Calculated properties

Task: estimate the derived from ABINIT (r2SCAN) and from the RPA on formation and cohesion (on r2SCAN's orbitals) result for zinc-blende InAs (space group F-43m).
Answer: formation energy difference (RPA − DFT) 0.08 eV/atom

Q: What does derived from our DFT code (PBEsol) and from the RPA on formation and cohesion (on r2SCAN's orbitals) give for rock-salt ScSb (space group Fm-3m)?
A: The formation energy difference (RPA − DFT) is -0.06 eV/atom.

Q: What does derived from our DFT code (r2SCAN) and from the RPA on formation and cohesion (on r2SCAN's orbitals) give for hexagonal alpha-aluminum sulfide?
A: The formation energy difference (RPA − DFT) is -0.10 eV/atom.